Computed values

low-density a-InGaZnO4 (ρ = 4.75 g/cm³), Zn atom (bonded to 4 O at 1.89 to 2.07 Å), defect-free quenched configuration #7 | r2SCAN with semicore states (remark: such values missed their lab check; a learned potential made the glass) | zinc-67 quadrupolar coupling C_Q: 24.3 MHz